Computed values

H-terminated Si(001)-(2×1) under −3.0% biaxial strain, neutral Te atom on Si's site, in-plane supercell area 2.22 nm² / rev-vdW-DF2//r2SCAN+rVV10 (remark: r2SCAN+rVV10 missed its lab check; includes a rearrangement of the surface) / layer-9-to-layer-3 segregation energy, beneath-dimer-row position, negative values favour segregation -0.40 eV
clean silicon (001) 2×1 surface under an equibiaxial in-plane strain of +3.0%, neutral N atom on Si's site, in-plane supercell area 2.51 nm² / RPBE//r2SCAN+rVV10 (remark: r2SCAN+rVV10 missed its lab check; a bare dimer is flat rather than buckled in some state; includes a rearrangement of the surface; on this stretched face a flat dimer may be lower) / layer-9-to-layer-3 segregation energy, beneath-dimer-row position, negative values favour segregation -2.16 eV / E(layer 6) − E(layer 9) -0.14 eV